According to r²SCAN, Zr8Ga4CN3 (P-3m1) has a mass density of 6.76 g cm⁻³, an energy above the convex hull of competing phases of 74 meV/atom, an E_coh of 6.08 eV per atom and a DOS at the Fermi level of 0.32 per eV per atom.